DFT results

Compound & Case & Theory & Remark & Arrhenius activation energy of the defect diffusivity (q = +2, 100–400 °C) [eV] & Common logarithm of the pre-exponential diffusion constant D₀ in cm² s⁻¹, charge state +2, 100 to 400 °C \\
\hline
O-site vacancy in a low-density amorphous InGaZnO$_4$ model (5.53 g/cm³) & 168-atom sample no. 1 & DD-PBE0 + transition-state theory with r2SCAN prefactors & a learned potential made the glass; not checked against measurements & 1.46 & -1.6 \\